First-principles data

formula & space group & case & theory & remark & density of electronic states g(E) within roughly 0.4 eV on either side of the Fermi level [states/eV per atom] \\
\hline
(11$\bar{2}$0)-oriented PtAs surface & P6$_3$/mmc, no. 194 & 7.8 Å film & DFT (PBEsol) & doubtful & 0.374 \\